According to hybrid DFT (HSE06), a cadmium-on-gold substitution (Cd_Au) in B11 TiAu (1 in 16) has a density of states within about 0.4 eV of the Fermi level of 0.365 states/eV per atom.

At the hybrid DFT (HSE06) level, neutral interstitial silver (Ag_i) in Ag7Cu2 (C2/m, no. 12) (36-atom cell) shows a density of states within about 0.4 eV of the Fermi level of 0.205 states/eV per atom.

According to DFT (r2SCAN), Fe4NiAl5 (P4/mmm, no. 123) (remark: doubtful: the cell isn't fully relaxed) has a density of states within about 0.4 eV of the Fermi level of 0.769 states/eV per atom, a spin polarisation near the Fermi level of -45.57 % and a largest spin moment on one atom of 1.896 μB.

According to r²SCAN+rVV10, a neutral platinum-site vacancy (V_Pt) in Pt2Pd3Cu (P4/mmm, no. 123) (54-atom cell) has a density of states within about 0.4 eV of the Fermi level of 1.257 states/eV per atom.

According to WC, Ba2CaRuO6 (Fm-3m, no. 225) (remark: not the ground state) has a density of states within about 0.4 eV of the Fermi level of 0.400 states/eV per atom, a spin polarisation near the Fermi level of 62.32 % and a largest spin moment on one atom of 0.907 μB.

According to HSE03, Pd3AuBi6Sb2 (R-3) has a density of states within about 0.4 eV of the Fermi level of 0.394 states/eV per atom.

At the r²SCAN+rVV10 level, a neutral Te vacancy (site 3 of 4) in Mo3VSe4Te4 (P1) (24-atom cell) shows a density of states within about 0.4 eV of the Fermi level of 0.330 states/eV per atom, a spin polarisation near the Fermi level of -14.51 %, a net spin moment of the cell of 1.466 μB and a largest spin moment on one atom of 0.959 μB.

At the DFT-LDA level, a neutral silicon-site vacancy (V_Si) (next to 8 Mo and 2 Si) in Mo9NiSi6 (C2, no. 5) (32-atom cell) shows a density of states within about 0.4 eV of the Fermi level of 0.622 states/eV per atom.